Calculated properties

GGA-PBEsol gives ordered Al2Sb0.5As0.5Bi in P-4m2, no. 115 (1/1 superlattice) a single-crystal elastic constant C33 of 76.06 GPa, a single-crystal elastic constant C44 of 34.18 GPa, a Poisson's ratio (Hill) of 0.276, a polycrystalline longitudinal sound velocity of 4.117 km/s, a speed of sound (shear waves, polycrystal) of 2.291 km/s and a θD from elastic constants of 247.8 K.
GGA-PBE gives TiMoSeS in P3m1, no. 156 a single-crystal elastic constant C33 of 304.5 GPa and a single-crystal elastic constant C44 of 132.2 GPa.
GGA-PBEsol gives ordered In0.5Ga0.5P0.5As0.5 in P-4m2, no. 115 (2/2 superlattice) a single-crystal elastic constant C33 of 103.2 GPa, a single-crystal elastic constant C44 of 46.31 GPa, a Poisson's ratio (Hill) of 0.273, a Vickers hardness (empirical model) of 5.503 GPa, a polycrystalline longitudinal sound velocity of 4.813 km/s and a speed of sound (shear waves, polycrystal) of 2.690 km/s.
GGA-PBE predicts that AlBNAs in P3m1, no. 156 has a single-crystal elastic constant C33 of 330.2 GPa, a single-crystal elastic constant C44 of 69.78 GPa and a max. Γ phonon freq. (computed cell) of 829.9 cm-1.
GGA-PBE gives TaMoW6 in R-3m, no. 166 (1/1 superlattice) a single-crystal elastic constant C33 of 464.2 GPa, a single-crystal elastic constant C44 of 147.9 GPa, a Poisson's ratio (Hill) of 0.288, a polycrystalline longitudinal sound velocity of 5.191 km/s, a speed of sound (shear waves, polycrystal) of 2.833 km/s and a θD from elastic constants of 371.0 K.
PBE+D3(BJ) predicts that ordered Al0.5In0.5BSb2 in P-4m2, no. 115 (1/1 superlattice) has a single-crystal elastic constant C33 of 119.1 GPa, a single-crystal elastic constant C44 of 43.56 GPa, a Poisson's ratio (Hill) of 0.280, a Vickers hardness (empirical model) of 5.221 GPa, a polycrystalline longitudinal sound velocity of 4.545 km/s and a speed of sound (shear waves, polycrystal) of 2.512 km/s.
r2SCAN+rVV10 predicts that ordered W0.5Mo0.5SeS in P-6m2, no. 187 (2/2 superlattice) has a single-crystal elastic constant C33 of 47.99 GPa, a single-crystal elastic constant C44 of 15.70 GPa, a max. Γ phonon freq. (computed cell) of 428.7 cm-1 and a Poisson's ratio (Hill) of 0.213.
LDA predicts that WGe2 in I4/mmm, no. 139 has a single-crystal elastic constant C33 of 408.9 GPa, a single-crystal elastic constant C44 of 158.2 GPa, a Poisson's ratio (Hill) of 0.198, a polycrystalline longitudinal sound velocity of 5.675 km/s, a speed of sound (shear waves, polycrystal) of 3.482 km/s and a θD from elastic constants of 468.0 K.